Sr2IrPtGa4 (space group Amm2) was studied in LDA, where its N(E) within ~0.2 eV of E_F equals 0.449 states/eV per atom.
Gd2CoAl4Si2 (space group I4/mmm) (+3% shear strain between [110] and [001]) was studied in PBEsol, where its N(E) within ~0.2 eV of E_F equals 0.375 states/eV per atom, its spin polarization around the Fermi energy equals -27.16 %, its highest spin magnetic moment among all atomic sites equals 6.829 Bohr magnetons, its elastic strain energy equals 2.940 meV atom⁻¹ and its σ_shear equals 1.767 GPa.
Within BLYP, Ba2HfTaO6 (space group P4/mmm) (+2% biaxial strain in the (110) plane, other dimensions held) is found to have a N(E) within ~0.2 eV of E_F of 0.252 states/eV per atom.
Within optB88-vdW, Zn2GaGe (space group Pmma) is found to have a N(E) within ~0.2 eV of E_F of 0.327 states/eV per atom.
Within PBEsol, Y8ON (space group C2) (+1.5% biaxial strain in the (010) plane) is found to have a N(E) within ~0.2 eV of E_F of 1.255 states/eV per atom, an elastic strain energy of 2.286 meV atom⁻¹ and a ⟨σ_∥⟩ (tension positive) of 0.839 GPa.
AgCuAl3 (space group Imm2) was studied in WC, where its N(E) within ~0.2 eV of E_F equals 0.339 states/eV per atom.
Within vdW-DF3-opt2, BaCuSO (space group Pmmm) (+1.5% uniaxial strain along [001]) is found to have a N(E) within ~0.2 eV of E_F of 0.459 states/eV per atom, a mean magnitude of the group velocity on the Fermi surface of 4.011 10⁵ m/s, an elastic strain energy of 0.490 meV atom⁻¹ and a uniaxial normal stress (compression negative) of 0.608 GPa.
Nb3CrC3 (space group R3m) was studied in WC, where its N(E) within ~0.2 eV of E_F equals 0.306 states/eV per atom.
Within PBEsol, MnAgIn2Te4 (space group I-42m) is found to have a N(E) within ~0.2 eV of E_F of 0.356 states/eV per atom, a spin polarization around the Fermi energy of -75.90 %, an isotropic shear modulus μ (Hill approximation) of 10.07 GPa, a polycrystalline Young's modulus (Hill) of 27.77 GPa, an elastic stiffness c11 of 49.53 GPa and an elastic stiffness c12 of 32.42 GPa.
Within LDA, Hf2TiCrN4 (space group Pmm2) is found to have a N(E) within ~0.2 eV of E_F of 0.394 states/eV per atom, a spin polarization around the Fermi energy of 0.75 % and a highest spin magnetic moment among all atomic sites of 1.762 Bohr magnetons.
MgLaAgGa2 (space group I-4m2) was studied in optB88-vdW, where its N(E) within ~0.2 eV of E_F equals 0.498 states/eV per atom.
La2PtAs2 (space group P63/mmc) was studied in LAK, where its N(E) within ~0.2 eV of E_F equals 0.131 states/eV per atom.